[rev-vdW-DF2] SnGe3Se2S2 (Pm), (001) biaxial strain, ε = +1.5%: cell volume per atom = 23.7 Å^3/atom